Simulation summary

## AlH2(N(CH3)2) adsorbed on Al/Cu-terminated η2-CuAl(001) (axes b < c < a)
detailed balance with unit sticking on rev-vdW-DF2 results
remark: this method missed its lab check on binding energies
lg(k$_{des}$/s⁻¹) at T = 200 °C: -8.4
lg(k$_{des}$/s⁻¹) at T = 300 °C: -3.8
lg(k$_{des}$/s⁻¹) at T = 400 °C: -0.5